Simulation summary

r2SCAN+rVV10 run on a free-standing (100) film of 6 cation layers cut from non-polar orthorhombic (Pbcn) ZrO2, indexed on a 5.0 × 5.6 × 5.2 Å cell, at +3% biaxial strain, bare (remark: the same calculation in HSE06 missed its lab check; the Pbcn crystal isn't quite a minimum; the k-mesh can miss a band edge) finished: ionization energy from the bulk VBM averaged over both surfaces = 7.90 eV